Calculated properties

Sc₂ZnSnO₆ [R3], [0001] axis strained uniaxially by +2%; DD-r²SCANH; calculated band gap 5.8 eV
MgCd₂ZnSO₃ [Pm], [010] axis strained uniaxially by +0.8%; HSE12s; calculated band gap 1.9 eV
RuCuAl₆ [Fm3̄m]; TM; calculated band gap 0.0 eV
BaBiSbO₆ [P312]; DFT-HSE06; calculated band gap 3.3 eV
Ti₃Pd [Cmcm]; DFT-r2SCAN; calculated band gap 0.0 eV
ordered RbSrAs₀.₅Sb₀.₅ [P4mm]; TASK; calculated band gap 2.9 eV
Lu₃InS [Pm3̄m]; optB86b-vdW; calculated band gap 0.0 eV
Cs₂TlCl₃ [Immm]; RS-DDH; calculated band gap 6.4 eV